(101̄0) HfN surface (P6₃/mmc, #194), 5.4 Å thick layer by GGA-PBEsol (remark: doubtful) => WF 3.87 eV; vs expt.: HfN (Fm-3m): work function 3.7 eV
V3Mo (Cmcm), (010) surface, 16.8 Å film by EV93 => WF 4.18 eV